According to HSE06+SOC, Sb4Se3 (space group R-3m, no. 166) has an intrinsic charge-carrier density (ni, 300 K) of 1.4e+20 cm⁻³, an intrinsic charge-carrier density (ni, 600 K) of 1.5e+20 cm⁻³ and an intrinsic charge-carrier density (ni, 900 K) of 1.8e+20 cm⁻³.

At the r2SCAN+SOC level, strontium metavanadate (SrV2O6) (space group P-31m, no. 162) shows an intrinsic charge-carrier density (ni, 900 K) of 6.1e+15 cm⁻³.

At the HSE06+SOC level, delafossite CuNbN2 shows an intrinsic charge-carrier density (ni, 600 K) of 8e+14 cm⁻³ and an intrinsic charge-carrier density (ni, 900 K) of 8e+16 cm⁻³.

At the HSE06+SOC level, Pb2Se5 (space group P1, no. 1) shows an intrinsic charge-carrier density (ni, 300 K) of 1.4e+14 cm⁻³, an intrinsic charge-carrier density (ni, 600 K) of 1.8e+17 cm⁻³ and an intrinsic charge-carrier density (ni, 900 K) of 2.8e+18 cm⁻³.

According to HSE06+SOC, lanthanum diselenide (LaSe2) (space group P21/c, no. 14) has an intrinsic charge-carrier density (ni, 600 K) of 8.2e+16 cm⁻³ and an intrinsic charge-carrier density (ni, 900 K) of 1.2e+18 cm⁻³.

At the r2SCAN+SOC level, ZnGa2Te2S2 (space group P1, no. 1) shows an intrinsic charge-carrier density (ni, 900 K) of 8.4e+14 cm⁻³.

According to HSE06+SOC, copper indium sulfide (CuInS2) (space group Pna21, no. 33) has an intrinsic charge-carrier density (ni, 900 K) of 2.1e+16 cm⁻³.

At the HSE06+SOC level, SrTe2 (space group I4/mcm, no. 140) shows an intrinsic charge-carrier density (ni, 600 K) of 2.2e+16 cm⁻³ and an intrinsic charge-carrier density (ni, 900 K) of 6.7e+17 cm⁻³.